formula  symmetry  functional  result
NaMn2GaO4  I-42m  r2SCAN+U  net magnetic moment 0.00 μB/atom
Ti3V2Fe4Sn3  P-3m1  r2SCAN meta-GGA  formation energy -0.13 eV/atom